AlOF (Fddd) | DFT (r2SCAN) | shear modulus 129 GPa | Young's modulus 322 GPa
ScB6S4 (R-3) | DFT (r2SCAN) | shear modulus 70 GPa | Young's modulus 172 GPa
delafossite CuCoO2 (R-3m) | DFT (r2SCAN) | shear modulus 78 GPa | Young's modulus 207 GPa
La3CuTiS7 (P63) | DFT (r2SCAN) | shear modulus 29 GPa | Young's modulus 76 GPa